First-principles data

r2SCAN molecular dynamics predicts that the recoil ejection of AlO from the surface of clean Al(111) + 1.2 O/nm² (single trajectory, E_recoil = 11.1 eV, whole-group kick of AlO (shared ligands counted) outward along the surface normal, 9 Al-Al + 2 O-Al anchoring bonds, Al depth 0.76 Å below the highest atom, 0.83 nm² cell at 0 K) has a height gain of the AlO after 65.92 fs of 3.53 Å, a height gain of the AlO after 79.43 fs of 4.01 Å, a height gain of the AlO after 97.04 fs of 4.55 Å and a height gain of the AlO after 114.08 fs of 5.03 Å.